Calculated properties

[Hf(C5H7NO4)(OH)2(H2O)2] dissolved in water, distorted pentagonal bipyramidal, singlet, ligand bound by 1 amine N and 2 carboxyl O; ligand, in any protonation state: L-glutamate / ωB97M-V/SMD//B3LYP-D4 with no outer waters / lowest Wiberg bond index (WBI) among the Hf–carboxyl O bonds 0.48 / highest WBI among the bonds from Hf to the ligand's carboxyl O atoms 0.52 / Wiberg bond order between hafnium and the ligand's amine nitrogen 0.34 / minimum Hf–OH Wiberg bond order 0.80 / largest Hf–hydroxide Wiberg bond order 0.85 / lowest Hf–O(H2O) WBI 0.30